First-principles data

compound	space group	case	theory	remark	equilibrium activation energy Q for diffusion via Ni vacancies in the Ni-rich limit, measured from its lowest-energy site [eV]	equilibrium Ea for Ni-vacancy-assisted diffusion from the ground-state site, Al-rich [eV]
Ni-Al compound NiAl	Pm-3m, cubic	manganese impurity atoms dissolved, chemical potentials bounded by the elemental phases or spontaneous vacancy formation, competing compounds not considered	optB86b-vdW on r²SCAN geometries	the same calculation in r2SCAN missed its lab check; this route is in doubt	4.92	2.49